Computed values

Compound; Symmetry; Case; Functional; Result
TiPt3Se8; C2/m; +2.4% biaxial strain in the (100) plane; r2SCAN+D3(BJ); "longest Ti bond length in the first coordination shell 2.597 Å; relative change in the (100) interplanar spacing -4.227 %"
ordered Hf0.5Ti0.5Ge; Amm2; -; PBEsol; longest Ti bond length in the first coordination shell 3.083 Å
ZrTi2VC4; Pmmm; -; PBE; longest Ti bond length in the first coordination shell 2.226 Å
CaTi2O4; Cmcm; +0.8% uniaxial strain along [010]; PBE; "longest Ti bond length in the first coordination shell 2.127 Å; average Poisson strain -0.242 %"
TiPtSi2; Pmn2_1; -0.75% biaxial strain in the (001) plane; PBE; "longest Ti bond length in the first coordination shell 2.759 Å; relative change in the (001) interplanar spacing 0.728 %"
Ti3Co2NiSi3; Amm2; -1.5% uniaxial strain along [100]; PBEsol; "longest Ti bond length in the first coordination shell 3.126 Å; average Poisson strain 0.536 %"
ZrTi2Zn2Sn2; Fmmm; -; PBE; longest Ti bond length in the first coordination shell 2.896 Å
SrPbHfTiO6; Pmmm; +1.5% biaxial strain in the (001) plane; PBEsol; "longest Ti bond length in the first coordination shell 2.046 Å; relative change in the (001) interplanar spacing -1.080 %"
Ba3HfTi2O9; Amm2; -2.4% uniaxial strain along [001]; r2SCAN; "longest Ti bond length in the first coordination shell 1.991 Å; average Poisson strain 0.440 %"
ordered Hf0.4Zr0.2Ti0.4N; Imm2; -1.6% biaxial strain in the (100) plane; r2SCAN; "longest Ti bond length in the first coordination shell 2.215 Å; relative change in the (100) interplanar spacing 1.028 %"
Ti5CN4; C2/m; -3% biaxial strain in the (001) plane; PBEsol; "longest Ti bond length in the first coordination shell 2.148 Å; relative change in the (001) interplanar spacing 1.653 %"
ordered Hf0.25Ti0.75Si0.75Ge0.25; Pm; +2.4% biaxial strain in the (010) plane; PBE; "longest Ti bond length in the first coordination shell 2.936 Å; relative change in the (010) interplanar spacing -1.827 %"
TiVO4; Pmn2_1; +1% biaxial strain in the (001) plane; PBEsol; "longest Ti bond length in the first coordination shell 2.040 Å; relative change in the (001) interplanar spacing -1.249 %"
ordered Hf0.5Ti0.5O2; Pmmm; -3.6% uniaxial strain along [100]; r2SCAN; "longest Ti bond length in the first coordination shell 2.064 Å; average Poisson strain 1.170 %"
Ti2HfCN2; Imm2; +0.5% uniaxial strain along [100]; PBEsol; "longest Ti bond length in the first coordination shell 2.214 Å; average Poisson strain -0.113 %"
ThTi2O6 (thorium titanate); C2/c; +0.5% uniaxial strain along [010]; r2SCAN; "longest Ti bond length in the first coordination shell 2.024 Å; average Poisson strain -0.170 %"